First-principles data

1. zirconium germanate (ZrGeO₄) (#88): G₀W₀@r²SCAN (with r²SCAN's spin-orbit coupling added) calculated least direct gap by G0W0 with spin-orbit coupling 6.54 eV, calculated excess of the least direct gap over the band gap by G0W0 with spin-orbit coupling 0.15 eV